Computed values

We ran r2SCAN on an O atom (of a hydroxyl; neighbours Ga at 1.89 Å (which has 4 O), Zn at 2.14 Å (5 O), In at 2.27 Å (5 O); H at 1.005 and 2.28 Å; 1.0 Å from the defect) at two interstitial H from a split H2 (charge 0; as one H on metal and a hydroxyl; the metals nearest to either H are Zn at 1.7 Å, Zn at 1.8 Å, Ga at 2.3 Å, Zn at 2.5 Å and In at 2.7 Å) in amorphous oxide with a metal composition of In:Ga:Zn = 1:3:6 (remark: such values missed their lab check; a learned potential made the glass; the sign means little, as η is near 1) and found that its ¹⁷O C_Q is 3.90 MHz and its asymmetry ηQ of the quadrupole coupling tensor is 0.90. We ran r2SCAN on an O atom (bonded to 2 In and 2 Zn; 2.84 Å from the defect) at an O vacancy holding two H (charge 0; as two H on metals; the missing O was bonded to 1 In and 2 Zn; nearest metals Zn at 2.0 Å, In at 2.1 Å, Zn at 2.3 Å, In at 3.4 Å and In at 3.4 Å) in amorphous InZnO_x (In/Zn = 2/1) (remark: such values missed their lab check; a learned potential made the glass) and found that its ¹⁷O C_Q is -2.13 MHz and its asymmetry ηQ of the quadrupole coupling tensor is 0.72. When an O atom (bonded to 1 In and 2 Ga; 2.52 Å from the defect) at an O vacancy holding one H (charge -1; as H on metal; the missing O was bonded to 1 In and 2 Ga; nearest metals In at 1.7 Å, Ga at 1.9 Å, Ga at 1.9 Å, Ga at 3.2 Å and Ga at 3.6 Å) in amorphous oxide with a metal composition of In:Ga:Zn = 1:4:1 is calculated with LAK on r2SCAN geometries (remark: such values missed their lab check; a learned potential made the glass; metals trap two of the electrons, and in HSE06 such forms are almost never as stable as charge +1; the sign means little, as η is near 1), the ¹⁷O C_Q is -4.18 MHz. We ran LAK on r2SCAN geometries on an O atom (bonded to 4 Zn at 1.93 to 2.08 Å) in amorphous GaZnO_x (Ga/Zn = 1/5) (non-defective cell, melt-quench realization 6) (remark: such values missed their lab check; a learned potential made the glass) and found that its ¹⁷O C_Q is -1.97 MHz.